At the r2SCAN level, a neutral Si vacancy in La10Si8O3 (P6/mmm) (site 6k at 0.22 0 0.5, Si-rich) shows a unrelaxed formation energy of 2.41 eV.
According to r2SCAN+rVV10, the (103) surface of Sr3Se2S (Immm) (ending in Sr3Se2S over Sr3Se2S, from the bulk band edges) has an ionization potential of 4.8 eV.